1. Si7C in Pmm2, -2.4% uniaxial strain along [010]: Tersoff (force field) volume 17 Å³ per atom
2. Hf2CN in P4/nmm: GGA-PBEsol density of states within about 0.2 eV of the Fermi level 0.198 states/eV per atom
3. SnLi2K2Te4 in Fmm2, biaxially strained by +3.6% in the (001) plane: r²SCAN lattice constant a 12.82 Å, lattice constant b 12.96 Å, lattice constant c 7.425 Å, density 3.886 g/cm³, mean distance to the nearest neighbour 2.990 Å, shortest distance from Sn to its first shell of neighbours 2.780 Å
4. Ca4ZnSe5 in R-3m: DFT-LDA volume 23 Å³ per atom